Formula	Symmetry	Functional	Formation enthalpy [eV per atom]
Ti4BiSb	I4mm	r2SCAN	-0.38
Ta₂NbW₈	C2/m	r2SCAN	-0.07
YBO₃	Pnma	r2SCAN	-3.33
Ac₃Al₂RhO₉	P-3m1	r2SCAN	-3.18
KNaSeO₄	I-4	r2SCAN	-1.47
CoRhSe₄	P2₁/c	r2SCAN	-0.42
Ni₂RhPt₈	C2/m	r2SCAN	-0.06
Ce4B4I5	C2/m	r²SCAN+rVV10	-1.21
ScZr₂Sn₂	P4/mbm	r2SCAN	-0.58
NiZr₄(PO₄)₆	Pc	r²SCAN+U	-2.95
Ta₃NbC₂As₂	P3m1	r2SCAN	-0.69
KBiF₆	Ia-3	r2SCAN	-2.38